DFT results

low-density amorphous InGaZnO4 (4.75 g/cm³), O atom (bonded to 2 In and 1 Ga at 1.84 to 2.16 Å), defect-free, melt-quenched sample 8 by r²SCAN with semicore states (remark: such values missed their lab check; a learned potential made the glass) => quadrupole coupling C_Q of ¹⁷O 3.63 MHz